Relaxed structures from a DFT study of an ordered alloy with O on 1 of 16 Ge sites in Ge (Fd-3m); neutral Ge15O cell of symmetry Imm2, in tension along [111]

They can include metastable forms, forms that only their symmetry keeps from distorting, and reference structures, such as a clean host or a free molecule. Many lattices were held, and may come from another functional.

The crystal with its guest (Ge15O), relaxed in r2SCAN with its tensile strain held at 1% and its other strains free:
{"group": "Cm", "cell": {"a": 14.0, "b": 7.847, "c": 8.072, "beta": 124.59}, "sites": [["Ge", "2a", 0.0063, 0, 0.5064], ["Ge", "2a", 0.0065, 0.5, 0.0058], ["Ge", "2a", 0.3589, 0.5, 0.5748], ["Ge", "2a", 0.361, 0.5, 0.1444], ["Ge", "2a", 0.3783, 0, 0.6344], ["Ge", "2a", 0.3789, 0, 0.1239], ["Ge", "2a", 0.4963, 0, 0.4962], ["Ge", "4b", 0.1185, 0.212, 0.119], ["Ge", "4b", 0.1274, 0.2553, 0.6282], ["Ge", "4b", 0.2457, 0.2425, 0.4906], ["Ge", "4b", 0.2465, 0.2431, 0.0007], ["O", "2a", 0.0466, 0, 0.047]]}

The crystal with its guest (Ge15O), relaxed in r2SCAN with its tensile strain held at 2.5% and its other strains free:
{"group": "Cm", "cell": {"a": 13.969, "b": 7.833, "c": 8.146, "beta": 124.12}, "sites": [["Ge", "2a", 0.0056, 0.5, 0.0034], ["Ge", "2a", 0.006, 0, 0.5062], ["Ge", "2a", 0.3575, 0.5, 0.5722], ["Ge", "2a", 0.3625, 0.5, 0.1464], ["Ge", "2a", 0.3781, 0, 0.634], ["Ge", "2a", 0.3793, 0, 0.1247], ["Ge", "2a", 0.4962, 0, 0.4953], ["Ge", "4b", 0.119, 0.212, 0.1204], ["Ge", "4b", 0.1277, 0.2553, 0.6294], ["Ge", "4b", 0.2449, 0.2422, 0.4892], ["Ge", "4b", 0.2467, 0.2434, 0.0004], ["O", "2a", 0.0472, 0, 0.0489]]}

The crystal with its guest (Ge15O), relaxed in r2SCAN with its tensile strain held at 5% and its other strains free:
{"group": "Cm", "cell": {"a": 13.919, "b": 7.811, "c": 8.268, "beta": 123.33}, "sites": [["Ge", "2a", 0.0045, 0.5, 0.0016], ["Ge", "2a", 0.0049, 0, 0.5048], ["Ge", "2a", 0.3551, 0.5, 0.5677], ["Ge", "2a", 0.3652, 0.5, 0.148], ["Ge", "2a", 0.378, 0, 0.6347], ["Ge", "2a", 0.3797, 0, 0.1269], ["Ge", "2a", 0.496, 0, 0.4951], ["Ge", "4b", 0.1198, 0.2124, 0.1224], ["Ge", "4b", 0.1278, 0.255, 0.6306], ["Ge", "4b", 0.2437, 0.2413, 0.4869], ["Ge", "4b", 0.2471, 0.2441, 0.9995], ["O", "2a", 0.0484, 0, 0.0523]]}

The crystal with its guest (Ge15O), relaxed in r2SCAN with its tensile strain held at 7.5% and its other strains free:
{"group": "Cm", "cell": {"a": 13.883, "b": 7.792, "c": 8.393, "beta": 122.58}, "sites": [["Ge", "2a", 0.0031, 0.5, 0.9983], ["Ge", "2a", 0.0042, 0, 0.5042], ["Ge", "2a", 0.3534, 0.5, 0.5648], ["Ge", "2a", 0.3679, 0.5, 0.1499], ["Ge", "2a", 0.3775, 0, 0.6332], ["Ge", "2a", 0.3797, 0, 0.1271], ["Ge", "2a", 0.4958, 0, 0.4939], ["Ge", "4b", 0.1206, 0.213, 0.1247], ["Ge", "4b", 0.1278, 0.2549, 0.6316], ["Ge", "4b", 0.2427, 0.2409, 0.4852], ["Ge", "4b", 0.2475, 0.245, 0.9993], ["O", "2a", 0.0499, 0, 0.0567]]}

The crystal with its guest (Ge15O), relaxed in r2SCAN with its tensile strain held at 10% and its other strains free:
{"group": "Cm", "cell": {"a": 13.873, "b": 7.783, "c": 8.529, "beta": 121.95}, "sites": [["Ge", "2a", 0.0024, 0, 0.5012], ["Ge", "2a", 0.0027, 0.5, 0.9981], ["Ge", "2a", 0.3527, 0.5, 0.5643], ["Ge", "2a", 0.3688, 0.5, 0.1495], ["Ge", "2a", 0.3774, 0, 0.6336], ["Ge", "2a", 0.3798, 0, 0.128], ["Ge", "2a", 0.4954, 0, 0.4933], ["Ge", "4b", 0.1219, 0.2134, 0.1271], ["Ge", "4b", 0.1272, 0.2542, 0.6306], ["Ge", "4b", 0.2422, 0.2407, 0.4842], ["Ge", "4b", 0.2476, 0.245, 0.998], ["O", "2a", 0.0519, 0, 0.062]]}

The crystal with its guest (Ge15O), relaxed in r2SCAN with its tensile strain held at 12.5% and its other strains free:
{"group": "Cm", "cell": {"a": 13.84, "b": 7.762, "c": 8.654, "beta": 121.22}, "sites": [["Ge", "2a", 0.0017, 0, 0.5004], ["Ge", "2a", 0.0018, 0.5, 0.9958], ["Ge", "2a", 0.3517, 0.5, 0.5629], ["Ge", "2a", 0.371, 0.5, 0.1509], ["Ge", "2a", 0.3767, 0, 0.6316], ["Ge", "2a", 0.3796, 0, 0.1272], ["Ge", "2a", 0.495, 0, 0.4922], ["Ge", "4b", 0.1227, 0.2142, 0.1295], ["Ge", "4b", 0.1269, 0.2543, 0.6303], ["Ge", "4b", 0.2414, 0.2406, 0.483], ["Ge", "4b", 0.248, 0.2459, 0.998], ["O", "2a", 0.0532, 0, 0.0671]]}

The crystal with its guest (Ge15O), relaxed in r2SCAN with its tensile strain held at 15% and its other strains free:
{"group": "Cm", "cell": {"a": 13.82, "b": 7.742, "c": 8.785, "beta": 120.55}, "sites": [["Ge", "2a", 0.0008, 0, 0.4986], ["Ge", "2a", 0.0018, 0.5, 0.9958], ["Ge", "2a", 0.3506, 0.5, 0.5606], ["Ge", "2a", 0.3719, 0.5, 0.1515], ["Ge", "2a", 0.3765, 0, 0.6304], ["Ge", "2a", 0.3796, 0, 0.1269], ["Ge", "2a", 0.4946, 0, 0.4913], ["Ge", "4b", 0.1236, 0.2147, 0.1316], ["Ge", "4b", 0.1264, 0.2543, 0.629], ["Ge", "4b", 0.2408, 0.2402, 0.4819], ["Ge", "4b", 0.2485, 0.2463, 0.9987], ["O", "2a", 0.0544, 0, 0.0722]]}

The crystal with its guest (Ge15O), relaxed in r2SCAN with its tensile strain held at 20% and its other strains free:
{"group": "Cm", "cell": {"a": 13.781, "b": 7.717, "c": 9.05, "beta": 119.28}, "sites": [["Ge", "2a", 0.0028, 0.5, 0.9994], ["Ge", "2a", 0.3479, 0.5, 0.5521], ["Ge", "2a", 0.373, 0.5, 0.1553], ["Ge", "2a", 0.3747, 0, 0.6248], ["Ge", "2a", 0.3795, 0, 0.1272], ["Ge", "2a", 0.4937, 0, 0.4889], ["Ge", "2a", 0.4996, 0.5, 0.4938], ["Ge", "4b", 0.1244, 0.2544, 0.6231], ["Ge", "4b", 0.1253, 0.2158, 0.1363], ["Ge", "4b", 0.2392, 0.2396, 0.4785], ["Ge", "4b", 0.2511, 0.2472, 0.0047], ["O", "2a", 0.0574, 0, 0.0831]]}

The crystal with its guest (Ge15O), relaxed in r2SCAN with its tensile strain held at 22.5% and its other strains free:
{"group": "Cm", "cell": {"a": 13.782, "b": 7.722, "c": 9.207, "beta": 118.92}, "sites": [["Ge", "2a", 0.0052, 0.5, 0.0061], ["Ge", "2a", 0.3475, 0.5, 0.5472], ["Ge", "2a", 0.3716, 0.5, 0.1608], ["Ge", "2a", 0.3721, 0, 0.616], ["Ge", "2a", 0.3818, 0, 0.132], ["Ge", "2a", 0.4922, 0, 0.4838], ["Ge", "2a", 0.4985, 0.5, 0.4873], ["Ge", "4b", 0.1216, 0.2543, 0.6135], ["Ge", "4b", 0.1266, 0.216, 0.1406], ["Ge", "4b", 0.2382, 0.2407, 0.4744], ["Ge", "4b", 0.2538, 0.2462, 0.0136], ["O", "2a", 0.0595, 0, 0.0926]]}

The crystal with its guest (Ge15O), relaxed in r2SCAN with its tensile strain held at 17.5% and its other strains free:
{"group": "Cm", "cell": {"a": 13.811, "b": 7.729, "c": 8.923, "beta": 119.97}, "sites": [["Ge", "2a", 0, 0, 0.4959], ["Ge", "2a", 0.002, 0.5, 0.9969], ["Ge", "2a", 0.3495, 0.5, 0.5567], ["Ge", "2a", 0.3725, 0.5, 0.1526], ["Ge", "2a", 0.376, 0, 0.6282], ["Ge", "2a", 0.3794, 0, 0.1265], ["Ge", "2a", 0.494, 0, 0.4898], ["Ge", "4b", 0.1246, 0.2153, 0.1342], ["Ge", "4b", 0.1256, 0.2544, 0.6266], ["Ge", "4b", 0.2402, 0.2399, 0.4809], ["Ge", "4b", 0.2494, 0.2467, 0.0009], ["O", "2a", 0.0561, 0, 0.0778]]}

The crystal with its guest (Ge15O), relaxed in PBEsol with its tensile strain held at 1% and its other strains free:
{"group": "Cm", "cell": {"a": 13.941, "b": 7.842, "c": 8.052, "beta": 124.61}, "sites": [["Ge", "2a", 0.0079, 0, 0.508], ["Ge", "2a", 0.0091, 0.5, 0.0083], ["Ge", "2a", 0.3596, 0.5, 0.5759], ["Ge", "2a", 0.3625, 0.5, 0.1444], ["Ge", "2a", 0.3792, 0, 0.6365], ["Ge", "2a", 0.3796, 0, 0.1234], ["Ge", "2a", 0.4958, 0, 0.4955], ["Ge", "4b", 0.1169, 0.2105, 0.1176], ["Ge", "4b", 0.1281, 0.2564, 0.6291], ["Ge", "4b", 0.2458, 0.242, 0.49], ["Ge", "4b", 0.2467, 0.2429, 0.0015], ["O", "2a", 0.0403, 0, 0.0413]]}

The crystal with its guest (Ge15O), relaxed in PBEsol with its tensile strain held at 2.5% and its other strains free:
{"group": "Cm", "cell": {"a": 13.904, "b": 7.825, "c": 8.123, "beta": 124.12}, "sites": [["Ge", "2a", 0.0075, 0, 0.5072], ["Ge", "2a", 0.0082, 0.5, 0.0066], ["Ge", "2a", 0.3571, 0.5, 0.5702], ["Ge", "2a", 0.3649, 0.5, 0.1456], ["Ge", "2a", 0.3794, 0, 0.6368], ["Ge", "2a", 0.3798, 0, 0.1247], ["Ge", "2a", 0.4957, 0, 0.4948], ["Ge", "4b", 0.1174, 0.2107, 0.1192], ["Ge", "4b", 0.1284, 0.2563, 0.6307], ["Ge", "4b", 0.2448, 0.2411, 0.4885], ["Ge", "4b", 0.2469, 0.2436, 0.0013], ["O", "2a", 0.0411, 0, 0.0445]]}

The crystal with its guest (Ge15O), relaxed in PBEsol with its tensile strain held at 5% and its other strains free:
{"group": "Cm", "cell": {"a": 13.852, "b": 7.802, "c": 8.244, "beta": 123.31}, "sites": [["Ge", "2a", 0.0066, 0, 0.5057], ["Ge", "2a", 0.0068, 0.5, 0.0038], ["Ge", "2a", 0.3543, 0.5, 0.5638], ["Ge", "2a", 0.3681, 0.5, 0.1471], ["Ge", "2a", 0.3795, 0, 0.6368], ["Ge", "2a", 0.38, 0, 0.1263], ["Ge", "2a", 0.4956, 0, 0.4936], ["Ge", "4b", 0.1183, 0.2111, 0.1219], ["Ge", "4b", 0.1287, 0.2561, 0.6325], ["Ge", "4b", 0.2437, 0.2402, 0.4865], ["Ge", "4b", 0.2472, 0.2445, 0.0005], ["O", "2a", 0.0424, 0, 0.0499]]}

The crystal with its guest (Ge15O), relaxed in PBEsol with its tensile strain held at 7.5% and its other strains free:
{"group": "Cm", "cell": {"a": 13.824, "b": 7.786, "c": 8.371, "beta": 122.58}, "sites": [["Ge", "2a", 0.0055, 0.5, 0.0015], ["Ge", "2a", 0.0055, 0, 0.5033], ["Ge", "2a", 0.3524, 0.5, 0.5596], ["Ge", "2a", 0.3707, 0.5, 0.1477], ["Ge", "2a", 0.3793, 0, 0.6366], ["Ge", "2a", 0.3801, 0, 0.1275], ["Ge", "2a", 0.4954, 0, 0.4926], ["Ge", "4b", 0.1192, 0.2116, 0.1246], ["Ge", "4b", 0.1288, 0.2558, 0.6333], ["Ge", "4b", 0.2427, 0.2396, 0.4849], ["Ge", "4b", 0.2473, 0.2453, 0.9998], ["O", "2a", 0.0438, 0, 0.0557]]}

The crystal with its guest (Ge15O), relaxed in PBEsol with its tensile strain held at 10% and its other strains free:
{"group": "Cm", "cell": {"a": 13.78, "b": 7.758, "c": 8.492, "beta": 121.8}, "sites": [["Ge", "2a", 0.0045, 0.5, 0.9997], ["Ge", "2a", 0.0045, 0, 0.5011], ["Ge", "2a", 0.3509, 0.5, 0.5565], ["Ge", "2a", 0.3733, 0.5, 0.1482], ["Ge", "2a", 0.3792, 0, 0.6362], ["Ge", "2a", 0.3801, 0, 0.1285], ["Ge", "2a", 0.4951, 0, 0.4915], ["Ge", "4b", 0.1201, 0.2123, 0.1271], ["Ge", "4b", 0.1287, 0.2555, 0.6338], ["Ge", "4b", 0.2419, 0.239, 0.4834], ["Ge", "4b", 0.2475, 0.246, 0.9991], ["O", "2a", 0.0447, 0, 0.0614]]}

The crystal with its guest (Ge15O), relaxed in PBEsol with its tensile strain held at 12.5% and its other strains free:
{"group": "Cm", "cell": {"a": 13.726, "b": 7.738, "c": 8.615, "beta": 121.05}, "sites": [["Ge", "2a", 0.0036, 0.5, 0.9982], ["Ge", "2a", 0.004, 0, 0.499], ["Ge", "2a", 0.3494, 0.5, 0.5526], ["Ge", "2a", 0.3769, 0.5, 0.1481], ["Ge", "2a", 0.3792, 0, 0.6354], ["Ge", "2a", 0.3796, 0, 0.1282], ["Ge", "2a", 0.4946, 0, 0.4897], ["Ge", "4b", 0.1208, 0.2133, 0.1299], ["Ge", "4b", 0.1285, 0.2556, 0.6341], ["Ge", "4b", 0.2411, 0.2384, 0.4823], ["Ge", "4b", 0.2478, 0.2472, 0.9988], ["O", "2a", 0.045, 0, 0.0683]]}

The crystal with its guest (Ge15O), relaxed in PBEsol with its tensile strain held at 15% and its other strains free:
{"group": "Cm", "cell": {"a": 13.663, "b": 7.723, "c": 8.74, "beta": 120.32}, "sites": [["Ge", "2a", 0.0032, 0.5, 0.9977], ["Ge", "2a", 0.0037, 0, 0.4966], ["Ge", "2a", 0.3477, 0.5, 0.5474], ["Ge", "2a", 0.379, 0, 0.1279], ["Ge", "2a", 0.3792, 0, 0.6343], ["Ge", "2a", 0.3809, 0.5, 0.1477], ["Ge", "2a", 0.4946, 0, 0.4881], ["Ge", "4b", 0.1212, 0.2142, 0.1328], ["Ge", "4b", 0.1283, 0.2554, 0.634], ["Ge", "4b", 0.2405, 0.2377, 0.4813], ["Ge", "4b", 0.2482, 0.2484, 0.9991], ["O", "2a", 0.0443, 0, 0.0756]]}

The crystal with its guest (Ge15O), relaxed in PBEsol with its tensile strain held at 17.5% and its other strains free:
{"group": "Cm", "cell": {"a": 13.425, "b": 7.741, "c": 8.896, "beta": 119.93}, "sites": [["Ge", "2a", 0.0019, 0.5, 0.9991], ["Ge", "2a", 0.0025, 0, 0.484], ["Ge", "2a", 0.3473, 0.5, 0.5418], ["Ge", "2a", 0.3768, 0, 0.1292], ["Ge", "2a", 0.3801, 0, 0.6331], ["Ge", "2a", 0.3976, 0.5, 0.1396], ["Ge", "2a", 0.4955, 0, 0.4849], ["Ge", "4b", 0.1208, 0.2217, 0.1393], ["Ge", "4b", 0.127, 0.2533, 0.6332], ["Ge", "4b", 0.241, 0.2382, 0.4829], ["Ge", "4b", 0.2493, 0.2519, 0.999], ["O", "2a", 0.031, 0, 0.0894]]}

The crystal with its guest (Ge15O), relaxed in PBEsol with its tensile strain held at 16.25% and its other strains free:
{"group": "Cm", "cell": {"a": 13.618, "b": 7.716, "c": 8.801, "beta": 119.93}, "sites": [["Ge", "2a", 0.003, 0.5, 0.9975], ["Ge", "2a", 0.0036, 0, 0.4948], ["Ge", "2a", 0.3473, 0.5, 0.546], ["Ge", "2a", 0.3785, 0, 0.1277], ["Ge", "2a", 0.3791, 0, 0.6334], ["Ge", "2a", 0.3833, 0.5, 0.1474], ["Ge", "2a", 0.4943, 0, 0.4867], ["Ge", "4b", 0.1214, 0.2152, 0.1346], ["Ge", "4b", 0.1279, 0.2555, 0.6335], ["Ge", "4b", 0.2402, 0.2376, 0.4807], ["Ge", "4b", 0.2485, 0.2492, 0.9993], ["O", "2a", 0.0436, 0, 0.0802]]}

The crystal with its guest (Ge15O), relaxed in PBEsol with its tensile strain held at 16.25% and its other strains free:
{"group": "Cm", "cell": {"a": 13.432, "b": 7.754, "c": 8.843, "beta": 120.39}, "sites": [["Ge", "2a", 0.0013, 0.5, 0.998], ["Ge", "2a", 0.0027, 0, 0.4846], ["Ge", "2a", 0.3484, 0.5, 0.5441], ["Ge", "2a", 0.3763, 0, 0.1279], ["Ge", "2a", 0.3806, 0, 0.6342], ["Ge", "2a", 0.3982, 0.5, 0.1383], ["Ge", "2a", 0.4957, 0, 0.486], ["Ge", "4b", 0.1205, 0.2223, 0.1382], ["Ge", "4b", 0.1274, 0.2532, 0.6342], ["Ge", "4b", 0.2414, 0.2387, 0.4844], ["Ge", "4b", 0.2489, 0.2524, 0.998], ["O", "2a", 0.0294, 0, 0.0868]]}

The crystal with its guest (Ge15O), relaxed in PBEsol with its tensile strain held at 15.93% and its other strains free:
{"group": "Cm", "cell": {"a": 13.639, "b": 7.721, "c": 8.787, "beta": 120.05}, "sites": [["Ge", "2a", 0.0031, 0.5, 0.9976], ["Ge", "2a", 0.0037, 0, 0.4953], ["Ge", "2a", 0.3474, 0.5, 0.5462], ["Ge", "2a", 0.3785, 0, 0.1275], ["Ge", "2a", 0.3791, 0, 0.6337], ["Ge", "2a", 0.3826, 0.5, 0.1472], ["Ge", "2a", 0.4943, 0, 0.4872], ["Ge", "4b", 0.1214, 0.2149, 0.1341], ["Ge", "4b", 0.128, 0.2555, 0.6336], ["Ge", "4b", 0.2403, 0.2377, 0.481], ["Ge", "4b", 0.2484, 0.249, 0.9992], ["O", "2a", 0.044, 0, 0.0793]]}

The crystal with its guest (Ge15O), relaxed in PBEsol with its tensile strain held at 15.93% and its other strains free:
{"group": "Cm", "cell": {"a": 13.442, "b": 7.761, "c": 8.83, "beta": 120.51}, "sites": [["Ge", "2a", 0.0049, 0.5, 0.5142], ["Ge", "2a", 0.1022, 0, 0.8619], ["Ge", "2a", 0.1198, 0.5, 0.3656], ["Ge", "2a", 0.1243, 0.5, 0.8727], ["Ge", "2a", 0.1527, 0, 0.4575], ["Ge", "2a", 0.4977, 0.5, 0.5154], ["Ge", "2a", 0.4989, 0, 0.0016], ["Ge", "4b", 0.2516, 0.2476, 0.0019], ["Ge", "4b", 0.2589, 0.2613, 0.5152], ["Ge", "4b", 0.3731, 0.2466, 0.3655], ["Ge", "4b", 0.38, 0.278, 0.8618], ["O", "2a", 0.4711, 0.5, 0.9126]]}

The crystal with its guest (Ge15O), relaxed in PBEsol with its tensile strain held at 15.62% and its other strains free:
{"group": "Cm", "cell": {"a": 13.617, "b": 7.723, "c": 8.772, "beta": 120.14}, "sites": [["Ge", "2a", 0.0029, 0.5, 0.9975], ["Ge", "2a", 0.0037, 0, 0.4948], ["Ge", "2a", 0.3476, 0.5, 0.5465], ["Ge", "2a", 0.3783, 0, 0.1274], ["Ge", "2a", 0.3793, 0, 0.634], ["Ge", "2a", 0.3839, 0.5, 0.1461], ["Ge", "2a", 0.4945, 0, 0.4872], ["Ge", "4b", 0.1211, 0.2151, 0.1341], ["Ge", "4b", 0.1281, 0.2552, 0.634], ["Ge", "4b", 0.2405, 0.2378, 0.4814], ["Ge", "4b", 0.2483, 0.2491, 0.9988], ["O", "2a", 0.0425, 0, 0.0795]]}

The crystal with its guest (Ge15O), relaxed in RPBE with its tensile strain held at 1% and its other strains free:
{"group": "Cm", "cell": {"a": 14.371, "b": 8.042, "c": 8.289, "beta": 124.62}, "sites": [["Ge", "2a", 0.0061, 0, 0.5062], ["Ge", "2a", 0.0086, 0.5, 0.0079], ["Ge", "2a", 0.3572, 0.5, 0.5704], ["Ge", "2a", 0.3591, 0.5, 0.1455], ["Ge", "2a", 0.379, 0, 0.6363], ["Ge", "2a", 0.3794, 0, 0.1228], ["Ge", "2a", 0.4953, 0, 0.4951], ["Ge", "4b", 0.1191, 0.2099, 0.1196], ["Ge", "4b", 0.1271, 0.2561, 0.6278], ["Ge", "4b", 0.2456, 0.2418, 0.4905], ["Ge", "4b", 0.2463, 0.2423, 0.0007], ["O", "2a", 0.0479, 0, 0.0485]]}

The crystal with its guest (Ge15O), relaxed in RPBE with its tensile strain held at 2.5% and its other strains free:
{"group": "Cm", "cell": {"a": 14.344, "b": 8.029, "c": 8.365, "beta": 124.14}, "sites": [["Ge", "2a", 0.0055, 0, 0.5055], ["Ge", "2a", 0.0078, 0.5, 0.0061], ["Ge", "2a", 0.3555, 0.5, 0.567], ["Ge", "2a", 0.3608, 0.5, 0.1464], ["Ge", "2a", 0.3791, 0, 0.6363], ["Ge", "2a", 0.3795, 0, 0.1236], ["Ge", "2a", 0.4951, 0, 0.4942], ["Ge", "4b", 0.1197, 0.2101, 0.1213], ["Ge", "4b", 0.1272, 0.256, 0.6288], ["Ge", "4b", 0.245, 0.2412, 0.4894], ["Ge", "4b", 0.2464, 0.2429, 0.0002], ["O", "2a", 0.0489, 0, 0.0514]]}

The crystal with its guest (Ge15O), relaxed in RPBE with its tensile strain held at 5% and its other strains free:
{"group": "Cm", "cell": {"a": 14.309, "b": 8.008, "c": 8.493, "beta": 123.39}, "sites": [["Ge", "2a", 0.0045, 0, 0.5039], ["Ge", "2a", 0.0065, 0.5, 0.0034], ["Ge", "2a", 0.3535, 0.5, 0.5627], ["Ge", "2a", 0.3634, 0.5, 0.1478], ["Ge", "2a", 0.379, 0, 0.6362], ["Ge", "2a", 0.3797, 0, 0.1247], ["Ge", "2a", 0.4947, 0, 0.4931], ["Ge", "4b", 0.1207, 0.2105, 0.1239], ["Ge", "4b", 0.1273, 0.2558, 0.63], ["Ge", "4b", 0.2439, 0.2406, 0.4876], ["Ge", "4b", 0.2466, 0.2437, 0.9995], ["O", "2a", 0.0504, 0, 0.0559]]}

The crystal with its guest (Ge15O), relaxed in RPBE with its tensile strain held at 7.5% and its other strains free:
{"group": "Cm", "cell": {"a": 14.282, "b": 7.992, "c": 8.626, "beta": 122.69}, "sites": [["Ge", "2a", 0.0033, 0, 0.5023], ["Ge", "2a", 0.0054, 0.5, 0.0012], ["Ge", "2a", 0.352, 0.5, 0.5599], ["Ge", "2a", 0.3656, 0.5, 0.1488], ["Ge", "2a", 0.3788, 0, 0.6356], ["Ge", "2a", 0.3797, 0, 0.1254], ["Ge", "2a", 0.4944, 0, 0.4919], ["Ge", "4b", 0.1217, 0.2109, 0.1264], ["Ge", "4b", 0.1272, 0.2556, 0.6304], ["Ge", "4b", 0.2431, 0.2401, 0.4864], ["Ge", "4b", 0.2468, 0.2444, 0.9988], ["O", "2a", 0.052, 0, 0.0607]]}

The crystal with its guest (Ge15O), relaxed in RPBE with its tensile strain held at 10% and its other strains free:
{"group": "Cm", "cell": {"a": 14.263, "b": 7.975, "c": 8.76, "beta": 122.0}, "sites": [["Ge", "2a", 0.0023, 0, 0.5005], ["Ge", "2a", 0.0045, 0.5, 0.9996], ["Ge", "2a", 0.3507, 0.5, 0.5574], ["Ge", "2a", 0.3671, 0.5, 0.1497], ["Ge", "2a", 0.3786, 0, 0.6348], ["Ge", "2a", 0.3797, 0, 0.1257], ["Ge", "2a", 0.494, 0, 0.491], ["Ge", "4b", 0.1227, 0.2114, 0.1287], ["Ge", "4b", 0.127, 0.2554, 0.6302], ["Ge", "4b", 0.2424, 0.2396, 0.4852], ["Ge", "4b", 0.2471, 0.245, 0.9985], ["O", "2a", 0.0536, 0, 0.0656]]}

The crystal with its guest (Ge15O), relaxed in RPBE with its tensile strain held at 12.5% and its other strains free:
{"group": "Cm", "cell": {"a": 14.252, "b": 7.962, "c": 8.895, "beta": 121.33}, "sites": [["Ge", "2a", 0.0015, 0, 0.4988], ["Ge", "2a", 0.004, 0.5, 0.9987], ["Ge", "2a", 0.3495, 0.5, 0.5545], ["Ge", "2a", 0.3681, 0.5, 0.1507], ["Ge", "2a", 0.3783, 0, 0.6339], ["Ge", "2a", 0.3795, 0, 0.1253], ["Ge", "2a", 0.4935, 0, 0.4899], ["Ge", "4b", 0.1237, 0.2118, 0.131], ["Ge", "4b", 0.1265, 0.2555, 0.6295], ["Ge", "4b", 0.2418, 0.2392, 0.4843], ["Ge", "4b", 0.2475, 0.2455, 0.9988], ["O", "2a", 0.0554, 0, 0.0707]]}

The crystal with its guest (Ge15O), relaxed in RPBE with its tensile strain held at 15% and its other strains free:
{"group": "Cm", "cell": {"a": 14.228, "b": 7.94, "c": 9.026, "beta": 120.64}, "sites": [["Ge", "2a", 0.0009, 0, 0.4974], ["Ge", "2a", 0.0038, 0.5, 0.9982], ["Ge", "2a", 0.3483, 0.5, 0.5513], ["Ge", "2a", 0.3691, 0.5, 0.1521], ["Ge", "2a", 0.3779, 0, 0.6323], ["Ge", "2a", 0.3792, 0, 0.1246], ["Ge", "2a", 0.493, 0, 0.4889], ["Ge", "4b", 0.1245, 0.2124, 0.1333], ["Ge", "4b", 0.1261, 0.2557, 0.6283], ["Ge", "4b", 0.2412, 0.2388, 0.4833], ["Ge", "4b", 0.2481, 0.2462, 0.9999], ["O", "2a", 0.0568, 0, 0.0756]]}

The crystal with its guest (Ge15O), relaxed in RPBE with its tensile strain held at 20% and its other strains free:
{"group": "Cm", "cell": {"a": 14.199, "b": 7.925, "c": 9.309, "beta": 119.47}, "sites": [["Ge", "2a", 0.0044, 0.5, 0.0008], ["Ge", "2a", 0.3455, 0.5, 0.5427], ["Ge", "2a", 0.3699, 0.5, 0.1572], ["Ge", "2a", 0.376, 0, 0.6253], ["Ge", "2a", 0.3795, 0, 0.1252], ["Ge", "2a", 0.4921, 0, 0.486], ["Ge", "2a", 0.4999, 0.5, 0.4928], ["Ge", "4b", 0.1237, 0.256, 0.6214], ["Ge", "4b", 0.1263, 0.2136, 0.1384], ["Ge", "4b", 0.2396, 0.2383, 0.48], ["Ge", "4b", 0.251, 0.2473, 0.0069], ["O", "2a", 0.0604, 0, 0.0867]]}

The crystal with its guest (Ge15O), relaxed in RPBE with its tensile strain held at 17.5% and its other strains free:
{"group": "Cm", "cell": {"a": 14.214, "b": 7.93, "c": 9.165, "beta": 120.03}, "sites": [["Ge", "2a", 0.0004, 0, 0.4951], ["Ge", "2a", 0.004, 0.5, 0.9991], ["Ge", "2a", 0.347, 0.5, 0.5475], ["Ge", "2a", 0.3696, 0.5, 0.1544], ["Ge", "2a", 0.3771, 0, 0.6292], ["Ge", "2a", 0.3793, 0, 0.1247], ["Ge", "2a", 0.4925, 0, 0.4871], ["Ge", "4b", 0.1251, 0.2557, 0.6254], ["Ge", "4b", 0.1254, 0.2131, 0.1357], ["Ge", "4b", 0.2404, 0.2385, 0.4817], ["Ge", "4b", 0.2494, 0.2468, 0.003], ["O", "2a", 0.0584, 0, 0.081]]}
